[r²SCAN+rVV10] one Ag adatom on free-standing monolayer h-BN with a four-atom hole (one N and its three neighbours) whose 6 rim atoms each carry one H, at the site where it adsorbs: net Bader charge of Ag = 0.02 e, site-projected moment of Ag (Hirshfeld scheme) = 0.78 Bohr magnetons, total spin moment of the cell = 1 Bohr magnetons, shortest silver–boron distance = 2.75 Å